Simulation summary

[transition-state theory on r2SCAN+rVV10] single Ti atom adsorbed on Mo(211) (remark: this method missed its lab check on barriers; the slab's magnetism may be an artefact): rate per path of hopping in the easiest direction (25 °C) = 490000 s⁻¹, rate per path of hopping in the easiest direction (100 °C) = 1.1e+07 s⁻¹, rate per path of hopping in the easiest direction (250 °C) = 4e+08 s⁻¹, rate per path of hopping in the easiest direction (400 °C) = 2.9e+09 s⁻¹
[transition-state theory on r2SCAN+rVV10] single platinum adatom on copper (100) subjected to 1.5% in-plane biaxial compression (remark: not checked against measurements): rate per path of hopping in the easiest direction (25 °C) = 0.00013 s⁻¹, rate per path of hopping in the easiest direction (100 °C) = 0.24 s⁻¹, rate per path of hopping in the easiest direction (250 °C) = 1300 s⁻¹, rate per path of hopping in the easiest direction (400 °C) = 150000 s⁻¹
[transition-state theory on PBEsol with r2SCAN+rVV10's prefactor] a single Co adatom on Ag(111) under 1.5% of biaxial tension (remark: not checked against measurements; only a scale, as the barrier is under 3 kT): rate per path of hopping in the easiest direction (25 °C) = 1.4e+11 s⁻¹, rate per path of hopping in the easiest direction (100 °C) = 2.4e+11 s⁻¹, rate per path of hopping in the easiest direction (250 °C) = 4.4e+11 s⁻¹, rate per path of hopping in the easiest direction (400 °C) = 6.3e+11 s⁻¹
[transition-state theory on RPBE with r2SCAN+rVV10's prefactor] single Co adatom on the Ta_0.75Ag_0.25 top layer of Ta(110) (remark: not checked against measurements; functionals disagree on its spin; the added element's arrangement is assumed): rate per path of hopping in the easiest direction (25 °C) = 2.6e-07 s⁻¹, rate per path of hopping in the easiest direction (100 °C) = 0.0017 s⁻¹, rate per path of hopping in the easiest direction (250 °C) = 40 s⁻¹, rate per path of hopping in the easiest direction (400 °C) = 11000 s⁻¹